First-principles data

Formula  Symmetry  Case  Functional  Remark  Result
BaSrAg2S2Se  Cm  at 1 GPa  PBEsol  doubtful  mean electronic dielectric constant ε_∞ 7.535; directionally averaged long-wavelength refractive index 2.745
Cu₂HgSiSe₄  I4̄2m, No. 121  ε_biax = -4.5% in the (001) plane  PET-OMAD-S (machine-learned potential)  without LO-TO splitting  highest phonon wavenumber at q = 0 (without LO–TO splitting) 422 cm⁻¹
Pb₂HfSe₄  I4/mmm, No. 139  -  r2SCAN+SOC  -  ΔH_f -0.73 eV per atom
Cs₂B₂ZrO₆  R3̄m, No. 166  -  HSE06  -  calculated E_g^dir 5.211 eV